With RPBE//rev-vdW-DF2, we obtain for the elementary step C₂H₆* → 2CH₃* on the Rh(111) surface (remark: the reactant is unbound in this method, so this means little) an activation barrier from the adsorbed reactant of 2.35 eV. With DFT-r2SCAN, we obtain for an O atom (bonded to 3 In and 1 Ga; to 3 In without the defect; 2.60 Å from the defect) at interstitial H (charge -1; as H on metal; nearest metals In at 1.8 Å, In at 1.9 Å, Zn at 2.6 Å, Ga at 2.8 Å and In at 3.4 Å) in a-InGaZnO₄ (low density, 5.24 g/cc) (remark: not checked against measurements; a learned potential made the glass; usually not the lowest form at this charge; includes a lasting rearrangement of the glass; without the cell's charged background, about 0.2 eV higher per unit of positive charge; with the core hole its sign may differ) an initial-state O 1s binding-energy shift (relative to its element's mean in the defect-free film) of 0.00 eV and an initial-state O 1s binding-energy shift (relative to the same atom without the defect) of 0.16 eV. With r2SCAN+rVV10//rev-vdW-DF2, we obtain for AlH(CH₃)₂I(ads) on Al₃Ti(110) with Al termination (remark: the same calculation in rev-vdW-DF2 missed its lab check; a bond is so stretched that an adsorbate may be little more than its pieces; some starts fell apart, so it may be short-lived) a formation energy (against Al(s), CH4(g), HI(g) and H2(g)) of -1.33 eV. With HSE06 ΔSCF on r2SCAN geometries, we obtain for the Bi_Si-Al_Si associate in elemental silicon-I (charge 0, atom: Al with 3 Si at 2.39 Å and 1 Bi at 2.66 Å, part of the defect) (remark: such values missed their lab check, which had only other elements; one k-point can split like atoms by about 0.3 eV) a core-level Al 2p binding-energy shift (relative to Al on Si's site at charge -1) of 0.70 eV.